Calculated properties

Si diffusion along the Al Σ5(001) twist GB (fcc) by DFT-r2SCAN (remark: this method missed its lab check) → migration energy of the Si–vacancy pair on Al sites along [310] 0.42 eV, migration energy of the Si–vacancy pair on Al sites along [1̄30] 0.36 eV, Em of the Si interstitial/interstitialcy along [310] 0.55 eV, Em of the Si interstitial/interstitialcy along [1̄30] 0.57 eV
alpha-Al2O3 (R-3c), Ca on Al's site next to interstitial Cu, charge +1, spin 1/2, about C1 symmetry, nucleus: O with 1 Cu at 1.91 Å and 4 Al at 1.91 to 2.10 Å, 1.91 Å from the atom with the most spin by DFT-HSE06 → local p-channel spin population (PAW-sphere projection) 0.066 electrons
(101)-oriented alpha-cristobalite SiO₂ with 4.9 Q3 Si-OH surface sites per nm², band of the bend of OH bonded to Si (the higher in wavenumber of 2 such; one mode per cell) at the reacting site after the step O-H* + Hf(MeCp)2Me(OMe) → O-Hf(MeCp)Me(OMe)* + MeCpH, 1.6 nm² supercell by DFT-PBEsol (remark: not checked against measurements; the product may have lower forms; rough, from few k-points) → total in-plane IR intensity per cell (both components added) 5.3 km/mol
TiAl (P4/mmm), one Br atom captured by the Ti monovacancy, Br coordinated by 4 Ti and 8 Al, vacancy formation energy included, Br from HBr releasing H₂, removed Ti referenced to elemental Ti by r2SCAN+rVV10 on rescaled r2SCAN geometries (remark: not checked against measurements; run without spin, though r2SCAN would give the crystal moments) → solution energy without ZPE correction 2.65 eV, energy of solution corrected for zero-point vibrations using r2SCAN frequencies 2.64 eV
monoclinic ZrO₂ (P2₁/c), Al_Zr–C_O complex, charge +2, spin 1/2, on the O site with 3 Zr at a mean 2.09 Å, about C1 symmetry, nucleus: Zr with 6 O at 2.02 to 2.29 Å and 1 C at 2.63 Å, 2.63 Å from the atom with the most spin by r2SCAN on HSE06 geometries → CQ(⁹¹Zr) 51.8 MHz, ∫(ρ↑ − ρ↓) dV over the atom's Voronoi cell 0.119 electrons
(2×1)-reconstructed Ge(100) surface with each dimer capped by one SH and one H and all SH on the same side of the row, band of the S-H stretch of weakly hydrogen-bonded SH bonded to Ge (the higher in wavenumber of 2 such; one mode per cell) at the reacting site after the step S-H* + Hf(NMe2)4 → S-Hf(NMe2)3* + HNMe2, 1.3 nm² supercell by rev-vdW-DF2 (remark: the product may have lower forms) → average bond length for the stretching mode 1.362 Å
m-HfO₂, Sc_Hf–Cuᵢ complex, charge +1, spin 1/2, about C1 symmetry, nucleus: Hf with 7 O at 2.04 to 2.27 Å, 3.76 Å from the atom with the most spin by DD-PBE0 on HSE06 geometries → ∫(ρ↑ − ρ↓) dV over the atom's Voronoi cell 0.003 electrons
gaseous GeH2(py), name: dihydrido(pyridine)germanium by binary-encounter-Bethe (BEB) theory on G0W0 levels//ωB97X-D3(BJ) (remark: this method missed its lab check) → maximum total ionisation cross section by electron impact 18.3 Å²
reaction MoH2(EtCp)2* → MoH2(cyclo[C(CHCH3)CHCHCHCH])(EtCp)* + H* on Mo(110) precovered with 9.1 NH per nm², 1.75 nm² surface supercell by harmonic transition-state theory on rev-vdW-DF2 (remark: this method missed its lab check on clean surfaces' barriers; the layer rearranges into a higher form than its reference, and a lower one may exist; an adsorbate's ring lies on the surface, and has nearly left its metal; the layer has a lower arrangement that the search missed; may be too fast, as any rise to the separated fragments isn't counted) → lg(k_fwd/s⁻¹) at 200 °C 8.2, lg(k_fwd/s⁻¹) at 300 °C 8.9, lg(k_fwd/s⁻¹) at 400 °C 9.4
Sn on Ga's site with added H near the interface of amorphous SiO2 on β-Ga2O3(-201), 2.6 Å on the β-Ga₂O₃ side of interface 1 by DFT-r2SCAN (remark: one site in one model; includes a wider rearrangement of the stack; the same calculation in HSE06 missed its lab check) → thermodynamic transition level ε(+2/0) relative to the β-Ga₂O₃ VBM 2.76 eV
reaction Ir(cod)(Cp)* → Ir(Cp)* + cod* on Ir(211) precovered with 7.7 NH per nm², 1.82 nm² cell, cod: 1,5-cyclooctadiene by rev-vdW-DF2 (remark: this method missed its lab check on clean surfaces' barriers; an adsorbate's ring lies on the surface, and has nearly left its metal; DFT didn't follow the whole path) → Ea from the adsorbed reactant 2.45 eV
anatase TiO₂, N_O–N_O complex, charge +4, C2 symmetry, atom: the other of the defect's two N, with 1 N and 2 Ti as neighbours by DFT-r2SCAN → on-site force constant along the stiffest axis (all other atoms fixed) 141.8 eV/Å², intermediate principal value of the onsite force-constant tensor Φii (all other atoms clamped) 6.63 eV/Å², self-force constant along the softest principal axis with the rest of the lattice frozen 3.51 eV/Å²
rocksalt MgO, point defect Sn_Mg, μ_tot(q = +2) = 0 μB, μ_tot(q = +1) = 1 μB by HISS (remark: one charge is never the lowest (negative U); such values missed their lab check) → photon energy of vertical emission on electron capture at charge +2, if radiative 0.56 eV, vertical photoionisation energy for electron release from charge state +1 4.09 eV, vertical PL energy, valence band hole captured by the defect at q = +1 3.72 eV, E_abs for hole photoemission to the valence band from q = +2 (vertical) 7.25 eV
amorphous oxide with a metal composition of In:Ga:Zn = 4:1:1, O atom (bonded to 3 In; to 4 In without the defect; 2.93 Å from the defect) at an O vacancy with one H 3.2 Å away (charge -1; as H on metal; the missing O was bonded to 2 In, 1 Ga and 1 Zn; the metals nearest to the vacant site are Ga at 1.5 Å, In at 1.9 Å, In at 2.1 Å, Ga at 3.7 Å and In at 3.8 Å) by DFT-r2SCAN (remark: not checked against measurements; a learned potential made the glass; it may ionize in a larger cell; metals trap two of the electrons, and in HSE06 such forms are almost never as stable as charge +1; includes a lasting rearrangement of the glass; without the cell's charged background, about 0.2 eV higher per unit of positive charge; with the core hole its sign may differ) → initial-state contribution to the O 1s binding energy shift from the average over O atoms in the defect-free film 0.35 eV, initial-state oxygen 1s core-electron binding energy minus that of the same atom without the defect -0.02 eV
aqueous [Mn(SO4)(OH)(H2O)4]⁻, distorted octahedral, sextet, ligand bound by 1 sulfuryl O; ligand, in any protonation state: sulfate by B3LYP-D4/C-PCM with no outer waters → Mn–O_sulfuryl distance 2.144 Å, d(Mn–OH) 2.051 Å, minimum Mn–O(H2O) bond distance 2.252 Å, longest Mn–water bond distance 2.472 Å
sphalerite ZnSe, point defect Pd_Zn by DFT-r2SCAN → Bader charge of the Pd atom in charge state 0 0.29 e, Bader charge of the Pd atom in charge state -1 0.13 e
Dy2O3 (Ia-3), Rh on Dy's site, on the 8a site with 6 O neighbours at a mean 2.28 Å by r2SCAN with HSE06 band edges (remark: such peaks were too low in GaN) → peak photon energy emitted if electron capture by the +1 charge state is radiative 2.73 eV
MgAl₂O₄ spinel (Fd3̄m), point defect Pt_Al by DFT-r2SCAN (remark: this charge state isn't settled) → Pt–O nearest-neighbour bond length for charge +2 1.99 Å, displacement of Pt from the lattice site in charge state +2 0.01 Å, Pt–O nearest-neighbour bond length for charge +1 2.02 Å, displacement of Pt from the lattice site in charge state +1 0.00 Å, Pt–O nearest-neighbour bond length for charge 0 2.05 Å, displacement of Pt from the lattice site in charge state 0 0.02 Å
O interstitial near where Al₂O₃ meets the (0001) face of GaN, 3.2 Å into the GaN from interface 1, the Ga face, (0001), of GaN against Al2O3, bonded to 4 Ga at charge +2, bonded to 2 Ga + 1 N at charge 0 by DFT-r2SCAN (remark: one site in one model; shallow levels aren't counted; includes a wider rearrangement of the stack; the defect moves or rebonds away from this site) → equilibrium charge state with EF = E_VBM of GaN 2 e, q(EF = E_CBM), GaN 0.00 e
amorphous In-Ga oxide (In:Ga = 3:1), O atom (bonded to 3 In; 1.70 Å from the defect) at interstitial H (charge -1; as a hydroxyl; nearest metals In at 2.6 Å, In at 2.6 Å, In at 3.0 Å, In at 3.0 Å and Ga at 3.2 Å) by LAK on r2SCAN geometries (remark: such values missed their lab check; a learned potential made the glass; it may ionize in a larger cell; metals trap two of the electrons, and in HSE06 such forms are almost never as stable as charge +1; includes a lasting rearrangement of the glass) → nuclear quadrupole coupling constant C_Q of ¹⁷O 3.15 MHz
cubic CaF₂, La_Ca–La_Ca complex, lowest-energy structure taken separately for each charge by DFT-r2SCAN (remark: the pair may not be bound; not checked against measurements) → (2+/+) defect level above the top of the valence band 6.37 eV, pressure coefficient of ε(+2/+1) − EV -12 meV/GPa, pressure dependence of the (+2/+1) level depth below EC, d(EC − ET)/dP 79 meV/GPa
InAlP₂ (P4̄m2), point defect Sb_Al by DFT-r2SCAN → Bader charge of the Sb atom in charge state +2 0.89 e, Bader charge of the Sb atom in charge state +1 0.82 e, Bader charge of the Sb atom in charge state 0 0.79 e, Bader charge of the Sb atom in charge state -1 0.53 e
RuSi (Pm3̄m), titanium diffusion by exchange with a vacancy, occupying the Ru lattice site, associated with a missing Ru atom by PBEsol on r2SCAN geometries (remark: the same calculation in r2SCAN missed its lab check; an upper bound; sensitive to the numerical settings) → diffusion activation energy at constant vacancy concentration 3.51 eV
surface reaction N₂H₄(ads) + I(ads) → NH₂NH(ads) + HI(ads) on Hf/N-terminated HfN(100) by rev-vdW-DF2 (remark: this method missed its lab check; freeing the products takes more than this barrier; a lower minimum lies just before the saddle; probably too high; no saddle, and the path may rise further; a reactant or product has no intact minimum) → ΔE_max of the proposed path vs. separately adsorbed reactants 1.67 eV